DFT results

formula, space group, method, remark, formation energy [eV/atom]
Cs2PdS2, "Cmc21, No. 36", r2SCAN meta-GGA, -, -1.0
PtRh5, "P4/mmm, No. 123", DFT (PBEsol), -, 0.0
Ni3Se4Te2, "C2/m, No. 12", DFT (PBEsol), -, -0.3
As2NbTe2V, "C2/c, No. 15", PET-OMat-S (machine-learned potential), -, -0.4
AsBe2Ge2PSb2, "P1, No. 1", HSE06 hybrid DFT, -, -0.1
SnPbGe5Se5Te2, Imm2, LAK, doubtful: it includes the strain energy of another functional's geometry, -0.1
Ge3Sc, "P63/mmc, No. 194", WC, doubtful: it includes the strain energy of another functional's geometry, -0.3
As3Ba, "P21/c, No. 14", r²SCAN+D3(BJ)-ATM, -, -0.8
InS6Sb3, "P21/m, No. 11", r²SCAN+D3(BJ), doubtful: it includes the strain energy of another functional's geometry, -0.4
Hf4Ag3PdCu4, I4mm, DFT (PBEsol), -, -0.2
CuNbPt, "P-6m2, No. 187", DFT (PBEsol), -, -0.4
Ga2IrV5, "I4/mmm, No. 139", HSE06 hybrid DFT, doubtful: it includes the strain energy of another functional's geometry, -0.3
Ba2Bi, "I4/mmm, No. 139", PET-OMat-S (machine-learned potential), -, -0.8
Ba3NiO6Zn2, "C2, No. 5", DFT (PBEsol), -, -1.9
MoCo3Si4, R3, rMS-RPBEl, doubtful: it includes the strain energy of another functional's geometry, -0.4
BeLi2Se4Si, "I-4, No. 82", DFT (PBEsol), -, -0.9
PtAg2Hg2Cu3, Pmmm, SevenNet-0 (machine-learned potential), -, 0.1
NiO6PtSr2, "R-3, No. 148", HSE06 hybrid DFT, doubtful: it includes the strain energy of another functional's geometry, -1.5
Ba8Cu5AuZn2, Fmm2, PET-OMAD-S (machine-learned potential), doubtful: it relaxed to a cell whose proportions differ from the given one's by over 8%, -0.1
Sn4Te5, "P-3m1, No. 164", HSE06 hybrid DFT, doubtful: it includes the strain energy of another functional's geometry, -0.2
AgSb2Te4, "R-3m, No. 166", r²SCAN+D3(BJ), -, -0.1
LaY3PtCu3, Pmm2, vdW-DF2, -, -0.6
ordered MgSe0.5Te0.5, "P4/mmm, No. 123", r²SCAN+SOC, doubtful: it includes the strain energy of another functional's geometry, -1.2
PtS7TeV3, "R3m, No. 160", DFT-LDA, doubtful: it includes the strain energy of another functional's geometry, -0.7